{"formula": "Ca2Ni3O8", "sg": "C2/m", "xc": "r²SCAN+U", "G-modulus [GPa]": 61, "elastic modulus (E) [GPa]": 161}